First-principles data

SiOCH model surface of methylated a-SiO2 (2.8 Si-CH3/nm², 1.4 OH/nm²), reaction O-H* + Ru(chd)(CO)3 → O-Ru(CO)3(chd·H)* (Ru(chd)(CO)3 = tricarbonyl(1,3-cyclohexadiene)ruthenium) at a full inhibitor layer of (dimethylamino)trimethylsilane (bound by SiMe3(NMe2) + H* → SiC3H9* + C2H7N; 0.7 per nm²), 1.45 nm² surface unit cell | ωB97M-V//r2SCAN+rVV10 (remark: not checked against measurements; from a constrained structure, not a true saddle; one patch of a glass that a learned potential made; the slab may have a lower form) | transition-state energy (relative to the separated reactants) 3.39 eV | activation barrier (from the adsorbed state) 4.09 eV | shift of the transition-state energy by the inhibitor (inhibited less uninhibited surface, each at its best site) 2.83 eV